Simulation summary

formula & symmetry & case & method & remark & result \\
\hline
ordered In₀.₅Al₀.₅P & P4̄m2 & Ga_In, chemical potentials referenced to the elemental phases & HSE06 & not checked against measurements & defect formation enthalpy with the Fermi energy at midgap -0.33 eV; lowest-formation-energy charge state at midgap 0.00 e; defect formation energy at the valence band maximum (q = 0) -0.33 eV \\
Y₃Al₅O₁₂ garnet & - & Pb_Al, Wyckoff 16a site with 6 O neighbours, mean distance 1.92 Å, chemical potentials set to the elemental phases & HSE06 & not checked against measurements & defect formation enthalpy with the Fermi energy at midgap 7.49 eV; lowest-formation-energy charge state at midgap 1 e; defect formation energy at the valence band maximum (q = +1) 4.35 eV; defect formation energy at the valence band maximum (q = -1) 11.90 eV \\
cristobalite-like GeSe₂ & I4̄2d & Sc_Ge, chemical potentials referenced to the elemental phases & r2SCAN+rVV10 with HSE06 band edges & not checked against measurements & defect formation enthalpy with the Fermi energy at midgap -2.75 eV; lowest-formation-energy charge state at midgap -1 e \\
hexagonal CdS & - & vanadium-for-Cd substitution, chemical potentials referenced to the elemental phases & rev-vdW-DF2 with HSE06 band edges & not checked against measurements & defect formation enthalpy with the Fermi energy at midgap -0.13 eV; lowest-formation-energy charge state at midgap 1 e \\
ordered Mg₀.₁₂₅Zn₀.₈₇₅Se & F4̄3m & Pᵢ, ordered compound, μ_i set to the pure elements & rev-vdW-DF2 with HSE06 band edges & a lower state may be missing; not checked against measurements & defect formation enthalpy with the Fermi energy at midgap 3.07 eV; lowest-formation-energy charge state at midgap 1 e \\
zircon-type HfSiO₄ & - & Be_Si, chemical potentials referenced to the elemental phases & r2SCAN with HSE06 band edges & not checked against measurements & defect formation enthalpy with the Fermi energy at midgap 2.14 eV; lowest-formation-energy charge state at midgap -2 e \\
wurtzite BeO & P6₃mc & Ptᵢ, chemical potentials referenced to the elemental phases & r2SCAN with HSE06 band edges & a lower state may be missing; not checked against measurements & defect formation enthalpy with the Fermi energy at midgap 11.91 eV; lowest-formation-energy charge state at midgap 0.00 e \\
stibnite Sb2S3 & Pnma & interstitial Co, with the pure elements as reservoirs & r2SCAN+rVV10 with HSE06 band edges & a lower state may be missing; not checked against measurements & defect formation enthalpy with the Fermi energy at midgap 0.35 eV; lowest-formation-energy charge state at midgap 1 e \\
rhombohedral LaAlO₃ & R3̄c & W_La, chemical potentials referenced to the elemental phases & rev-vdW-DF2 with HSE06 band edges & not checked against measurements & defect formation enthalpy with the Fermi energy at midgap 8.18 eV; lowest-formation-energy charge state at midgap 1 e \\
ordered ZnSe₀.₂₅S₀.₇₅ & P4̄3m & Fᵢ, ordered compound, μ_i set to the pure elements & rev-vdW-DF2 with HSE06 band edges & a lower state may be missing; not checked against measurements & defect formation enthalpy with the Fermi energy at midgap -2.15 eV; lowest-formation-energy charge state at midgap -1 e \\
Mg3CdTe4 & P-43m & interstitial Li, an ordered alloy, with the pure elements as reservoirs & r2SCAN+rVV10 with HSE06 band edges & a lower state may be missing; not checked against measurements & defect formation enthalpy with the Fermi energy at midgap -1.05 eV; lowest-formation-energy charge state at midgap 1 e \\
zinc-blende GaSb & F4̄3m & Se_Sb, chemical potentials referenced to the elemental phases & rev-vdW-DF2 with HSE06 band edges & an unsure finite-size correction; not checked against measurements & defect formation enthalpy with the Fermi energy at midgap -0.22 eV; lowest-formation-energy charge state at midgap 1 e \\
rhombohedral BaTiO₃ & R3m & Mn_Ti, chemical potentials referenced to the elemental phases & r2SCAN with HSE06 band edges & not checked against measurements & defect formation enthalpy with the Fermi energy at midgap 4.43 eV; lowest-formation-energy charge state at midgap 0.00 e \\
ordered AlSb₀.₁₂₅As₀.₈₇₅ & F4̄3m & Pd_Al, ordered-alloy host, Wyckoff position 16e, coordinated by 3 As and 1 Sb (mean bond length 2.49 Å), elemental reservoirs & r2SCAN with HSE06 band edges & a lower state may be missing; not checked against measurements & defect formation enthalpy with the Fermi energy at midgap 2.12 eV; lowest-formation-energy charge state at midgap 0.00 e \\
ordered GeSe₀.₇₅S₀.₂₅ & P1̄ & Br_S, ordered compound, μ_i set to the pure elements & HSE06 & not checked against measurements & defect formation enthalpy with the Fermi energy at midgap 0.45 eV; lowest-formation-energy charge state at midgap 1 e; defect formation energy at the valence band maximum (q = +1) -0.29 eV \\
rhombohedral GeTe & - & Alᵢ, chemical potentials referenced to the elemental phases & r2SCAN+rVV10 with HSE06 band edges & a lower state may be missing; the guest may have taken a host atom's site; not checked against measurements & defect formation enthalpy with the Fermi energy at midgap 1.24 eV; lowest-formation-energy charge state at midgap -1 e \\
B3 AlSb & - & Re_Al, at the chemical-potential limit giving the lowest formation energy, Δμ(Re) = -0.21 eV, Δμ(Al) = -0.48 eV (elemental references) & r2SCAN+rVV10 with HSE06 band edges & not checked against measurements & defect formation enthalpy with the Fermi energy at midgap 3.69 eV \\
3R-MoS₂ & - & Au_Mo, chemical potentials referenced to the elemental phases & r2SCAN+rVV10 with HSE06 band edges & not checked against measurements & defect formation enthalpy with the Fermi energy at midgap 7.09 eV; lowest-formation-energy charge state at midgap -1 e \\
ordered Ga₀.₅Al₀.₅Sb & P4̄m2 & Pᵢ, ordered compound, μ_i set to the pure elements & HSE06 & a lower state may be missing; not checked against measurements & defect formation enthalpy with the Fermi energy at midgap 2.42 eV; lowest-formation-energy charge state at midgap -1 e; defect formation energy at the valence band maximum (q = +1) 2.01 eV; defect formation energy at the valence band maximum (q = -1) 2.96 eV \\
Bi₃SbTe₆ & R3̄m & Auᵢ, ordered compound, μ_i set to the pure elements & HSE06 & a lower state may be missing; not checked against measurements & defect formation enthalpy with the Fermi energy at midgap 0.69 eV; lowest-formation-energy charge state at midgap 1 e; defect formation energy at the valence band maximum (q = +1) 0.33 eV; defect formation energy at the valence band maximum (q = -1) 1.71 eV \\